Simulation summary

When P-62m Pd2Si(10-10) on I-42d CuBS2(110) is calculated with r2SCAN+rVV10 with HSE06 band edges (remark: this method failed a lab check: a barrier's change between two metals on one substrate), the electron barrier is 1.51 eV and the hole barrier is 1.23 eV.
When Er on top of InGaAs2(001) is calculated with r2SCAN with HSE06 band edges (remark: this method failed a lab check: a barrier's change between two contacts on one III–V crystal; this method failed a lab check: a barrier's change between two nitrides or other such compounds on Si or Ge; 4f levels left out), the electron barrier is -0.410 eV and the hole barrier is 0.929 eV.